{"compound": "N_O defect in a-Ga-Zn-O (Ga/Zn = 5/1)", "system": "in place of an O atom that was bonded to two Ga (1.90, 1.92 Å) and two Zn (2.01, 2.12 Å)", "method": "HSE", "remark": "a learned potential made the glass; not checked against measurements, and a related check on crystals missed; a single hole may be bound too weakly; one site in one model", "donor ionization energy (+/0) [eV]": 1.34, "(0/-) CTL below the CBM [eV]": 1.76, "(+/0) CTL above the VBM [eV]": 2.04, "acceptor ionization energy (0/-) [eV]": 1.62}